Simulation summary

crystal  symmetry  theory  result
BiMnS2Cl  Pnma  HSE06  computed bandgap 2.72 eV
Mg2Pd3Hg  Cmmm  r2SCAN  magnesium electric field gradient (Vzz) -0.81 ×10²¹ V/m²; ηQ(Mg) 0.36; magnitude of e²qQ/h at the Mg site 3.88 MHz; highest pure quadrupole resonance frequency of magnesium 1.14 MHz